Computed values

SevenNet-0 (machine-learned potential) run on Mn2RhN in P-6m2 finished: lowest ω_opt(Γ) (< 0 if imaginary) = 86.46 1/cm
MACE-MPA-0 (machine-learned potential) run on Zr4GeC2Se in P-6m2 finished: lowest ω_opt(Γ) (< 0 if imaginary) = 76.54 1/cm
MACE-MPA-0 (machine-learned potential) run on ZnRu₃ in Imm2 finished: lowest ω_opt(Γ) (< 0 if imaginary) = 62.27 1/cm
PET-OMat-S+D3(BJ) (machine-learned potential) run on In₂Lu₂SeS₅ in Cm finished: lowest ω_opt(Γ) (< 0 if imaginary) = 29.62 1/cm
PET-OMAD-S (machine-learned potential) run on TaCs₂SBr₅ in I4mm finished: lowest ω_opt(Γ) (< 0 if imaginary) = 32.39 1/cm
PET-MAD-S 1.6 (machine-learned potential) run on Sn₅In₇ in Pmm2 (remark: doubtful: it relaxed to a cell whose proportions differ from the given one's by over 8%) finished: lowest ω_opt(Γ) (< 0 if imaginary) = -34.18 1/cm
SevenNet-l3i5 (machine-learned potential) run on NpLi₃S₄ in Fmmm finished: lowest ω_opt(Γ) (< 0 if imaginary) = 71.43 1/cm
MACE-MPA-0 (machine-learned potential) run on Cu₅Ni₂Al in C2/m finished: lowest ω_opt(Γ) (< 0 if imaginary) = 110.6 1/cm